Simulation summary

Q: What does detailed balance with unit sticking on rev-vdW-DF2 give for Al(CH3CH(CH2)CH3)2(iPr-amd) adsorbed on Al-terminated NiAl(100) (iPr-amd: N,N'-diisopropylacetamidinate) (remark: this method missed its lab check on binding energies)?
A: The log10 of the desorption rate constant in s⁻¹ (200 °C) is 0.8, the log10 of the desorption rate constant in s⁻¹ (300 °C) is 4.6 and the log10 of the desorption rate constant in s⁻¹ (400 °C) is 7.2.